Calculated properties

With PBE+D3, we obtain for the (11-20) surface of Ga2AlP2Sb [P3m1] (4.0 Å film) an electron affinity of 3.46 eV.
With hybrid DFT (HSE06), we obtain for a Bi substitutional on Te in a sheet of gallium telluride GaTe (1/18 substitution) an electron affinity of 5.05 eV.
Calculations on the (110) facet of B1 LiCl (14.3 Å thin film) with PBE+D3 yield an electron affinity of 1.58 eV.
With PBE+D3(BJ), we obtain for the (11-20) surface of Ga2AlB2P5 [R3m] (3.6 Å film) an electron affinity of 3.97 eV.
Calculations on the (010) facet of magnesium beryllium oxide MgBe₃O₄ [Cm] (5.7 Å thin film) with HSE06@PBE yield an electron affinity of 1.69 eV.
With DFT (r2SCAN), we obtain for a sheet of Sb₂Se₂S (remark: doubtful) an electron affinity of 4.43 eV.
With DFT-PBEsol, we obtain for the (100) facet of Sc₂S₂Se [I4̄m2] (11.3 Å thin film) an electron affinity of 5.68 eV.
Calculations on the (112̄0) facet of hexagonal GaP (11.6 Å thin film) with PBEsol+D3(BJ) yield an electron affinity of 3.89 eV. Measurements on GaP (F-43m) find an electron affinity of 4 eV (300 K).
Calculations on a sheet of WMo₂S₄Se₂ [Cm] (1 monolayer) with HSE06@PBE yield an electron affinity of 3.45 eV.
Calculations on the (112̄0) facet of gadolinium yttrium antimonide GdYSb₂ [R3̄m] (4.4 Å thin film) with r2SCAN+D3(BJ) yield an electron affinity of 3.77 eV.
With PBE+U, we obtain for the (0001) facet of iron oxide Fe₂O₃ [R3̄c] (8.9 Å thin film) (remark: doubtful) an electron affinity of 2.54 eV. In the lab, Fe2O3 (α, R-3c) shows an electron affinity of 4.5 eV.
With SCAN, we obtain for a sheet of B2O3 [R-3c] (2 layers) an electron affinity of 1.82 eV.